With DFT (r2SCAN), we obtain for a Ga atom (bonded to 5 O; 3.58 Å from the defect) at an O vacancy (charge 0; the missing O was bonded to 3 In; nearest metals In at 1.7 Å, In at 2.1 Å, In at 2.4 Å, Ga at 2.9 Å and Ga at 3.5 Å) in a-InGaZnO4 obtained at a quenching rate of 3 K ps⁻¹ (remark: such values missed their lab check; a learned potential made the glass; the sign means little, as η is near 1) a quadrupole coupling C_Q of ⁷¹Ga of 7.3 MHz and a field-gradient asymmetry η of 0.99.